DFT results

Q: What does HSE06 + a hydrogenic model with r2SCAN's band mass give for Sn on Sb's site in rhombohedral Sb2Te3 [R-3m] (remark: an unsure finite-size correction; spin-orbit coupling matters here, and is left out; this method missed its lab check)?
A: The E(0/−) - E_VBM is 0.00 eV and the E_CBM - E(0/−) is 0.43 eV.

Q: What does G₀W₀@r2SCAN + r2SCAN relaxation energies give for interstitial Si in InAl7N8 [Cm] (an ordered alloy) (remark: a lower state may be missing; not converged with the cell's size; the host's gap may be too narrow; not checked against measurements)?
A: The E(0/−) - E_VBM is 3.82 eV.

Q: What does r2SCAN give for an extra Mo atom in hydrogenated amorphous silicon, with 10% H (mean over cells' lowest sites) (remark: not checked against measurements; a learned potential made the glass; charge or spin leaves the guest in some cells)?
A: The E(2+/+) - E_VBM is 0.20 eV and the E(+/0) - E_VBM is 0.39 eV.

Task: estimate the r2SCAN result for H_i-C_O in monoclinic hafnium(IV) oxide [P2_1/c, no. 14] (on O bonded to 3 Hf at 2.08 Å on average, magnetization 1 μB per cell at charge +2 and 0 μB per cell at charge +1) (remark: it has rearranged away from the named sites; one charge is never the lowest (negative U); this method missed its lab check).
Answer: E(2+/+) - E_VBM 1.74 eV and E_CBM - E(2+/+) 2.85 eV

Q: What does DD-RSH-CAM give for a Pd_i center in AlN (aluminium nitride) (remark: a lower state may be missing; less sure for a partly filled d or f shell; this method missed its lab check)?
A: The E(3+/2+) - E_VBM is 0.56 eV, the E_CBM - E(3+/2+) is 5.84 eV, the E(2+/+) - E_VBM is 1.89 eV, the E_CBM - E(2+/+) is 4.51 eV, the E(+/0) - E_VBM is 2.46 eV and the E_CBM - E(+/0) is 3.93 eV.

Q: What does r2SCAN+rVV10 give for vacant Sn site in freestanding monolayer SnO (remark: the same atoms are lower as another defect; an unsure charge correction; such values missed their lab check)?
A: The E(2+/+) - E_VBM is -0.64 eV, the E_CBM - E(2+/+) is 4.05 eV and the ε(+2/+1) − E_vac is -6.49 eV.

Q: What does r2SCAN+rVV10 with HSE06 band edges + a hydrogenic model with r2SCAN's band mass give for Zn on In's site in In3AlAs4 [P-43m] (an ordered alloy) (remark: spin-orbit coupling matters here, and is left out; this method missed its lab check)?
A: The E(0/−) - E_VBM is 0.04 eV and the E_CBM - E(0/−) is 0.99 eV.

Q: What does r2SCAN with HSE06 band edges give for an Ag_Ge center in Ge (germanium) (remark: an unsure finite-size correction; spin-orbit coupling matters here, and is left out; less sure for a partly filled d or f shell; a charge may not be stable; this method missed its lab check)?
A: The E(+/0) - E_VBM is 0.08 eV, the E_CBM - E(+/0) is 0.68 eV, the E(−/2−) - E_VBM is 0.66 eV and the E_CBM - E(−/2−) is 0.10 eV.
Experiment gives Ge (Fd-3m) a defect level above the valence band of 0.035 eV (for Ag, donor, +/0, substitutional, DLTS) and a defect level below the conduction band of 0.28 eV (for Ag, acceptor, second of three levels).

Q: What does HSE06 give for a W_i center in monoclinic diarsenic triselenide [P2_1/c, no. 14] (remark: a lower state may be missing; spin-orbit coupling matters here, and is left out; less sure for a partly filled d or f shell; this method missed its lab check)?
A: The E(3+/+) - E_VBM is 0.48 eV, the E_CBM - E(3+/+) is 1.57 eV, the E(+/0) - E_VBM is 0.96 eV, the E_CBM - E(+/0) is 1.10 eV, the E(0/2−) - E_VBM is 1.56 eV and the E_CBM - E(0/2−) is 0.50 eV.

Task: estimate the HSE06 on r2SCAN geometries result for Co interstitial in a-SiOCN with 11% H (cell average, taking the minimum-energy configuration from each cell) (remark: not checked against measurements; the glass is a bond-switching model).
Answer: E(2+/+) - E_VBM 1.74 eV and E(+/0) - E_VBM 2.61 eV

Task: estimate the DD-RSH-CAM result for a Ta_i center in rutile tin(IV) oxide [P4_2/mnm, no. 136] (remark: a lower state may be missing; spin-orbit coupling matters here, and is left out; less sure for a partly filled d or f shell; an unsure finite-size correction; the host's gap may be too wide; this method missed its lab check).
Answer: E(5+/3+) - E_VBM 3.20 eV and E_CBM - E(5+/3+) 0.94 eV

Task: estimate the HSE06 result for a Hg_In center in cubic diindium trioxide (minimum-energy configuration at every charge state) (remark: not checked against measurements).
Answer: E(0/−) - E_VBM 1.56 eV, rate of change with pressure of ET − EV for the (0/-1) level 15 meV/GPa and pressure derivative of the (0/-1) level depth below the conduction-band minimum 22 meV/GPa

Q: What does HSE06 (relaxed in HSE06) give for interstitial O in amorphous In-Ga-Zn oxide (In:Ga:Zn = 3:2:1) (at a site where it rests at charge 0 as a peroxide ion, with O bonded to Ga at 1.86 Å, In at 2.18 Å, and O bonded to Ga at 2.16 Å, In at 2.17 Å) (remark: a learned potential made the glass; not checked against measurements, and a related check on crystals missed; one site in one model)?
A: The E(0/2−) - E_VBM is 1.83 eV.

Task: estimate the HSE06 result for a Si_F center in CaF2 (calcium difluoride) [Fm-3m, no. 225] (remark: an unsure finite-size correction; the host's gap may be too narrow).
Answer: E(5+/3+) - E_VBM 4.50 eV and E_CBM - E(5+/3+) 4.94 eV

Q: What does DD-RSH-CAM give for a Hf_Ta center in B-ditantalum pentoxide (remark: spin-orbit coupling matters here, and is left out; less sure for a partly filled d or f shell; this method missed its lab check)?
A: The E(+/0) - E_VBM is 1.48 eV, the E_CBM - E(+/0) is 4.17 eV, the E(0/−) - E_VBM is 1.72 eV and the E_CBM - E(0/−) is 3.94 eV.

Task: estimate the HISS result for a Ti_Si center in β-trisilicon tetranitride (μ_tot(q = 0) = 0 μB, μ_tot(q = -1) = 1 μB) (remark: this method missed its lab check).
Answer: E(0/−) - E_VBM 3.75 eV and E_CBM - E(0/−) 2.87 eV